Simulation summary

Crystal; Symmetry; Theory; Result
intermetallic W₂MoPt; Pmmm, orthorhombic; optB88-vdW; formation energy per atom 0.07 eV atom⁻¹
MgHg₂Zn₄O₇ (magnesium mercury zinc oxide); R3m, rhombohedral; r2SCAN meta-GGA; atomic volume 13.1 A^3/atom